Task: estimate the DFT (PBEsol) result for the (112) surface plane of B11 TiAu.
Answer: work function 4.21 eV

Q: What does r²SCAN+rVV10 give for the (100) surface of MnNbSe5 [P21/m]?
A: The work function is 4.80 eV.

Task: estimate the r2SCAN meta-GGA result for the (211) surface plane of TaBeZn [Imma].
Answer: work function 4.18 eV

Task: estimate the DFT (PBEsol) result for the (10-1) surface plane of NiOsSb6 [C2/m] (nonmagnetic calculation).
Answer: work function 4.37 eV

Task: estimate the DFT (PBEsol) result for the (310) surface of Zr4NbC4 [I4/m].
Answer: work function 3.70 eV

Task: estimate the r2SCAN meta-GGA result for the (231) surface plane of LuAg4 [I4/m].
Answer: work function 4.08 eV

Q: What does r2SCAN meta-GGA give for the (11-20) surface plane of ThFe5 [P6/mmm]?
A: The work function is 3.71 eV.

Task: estimate the r2SCAN meta-GGA result for the (111) surface of W2Mo [Fmmm].
Answer: work function 4.37 eV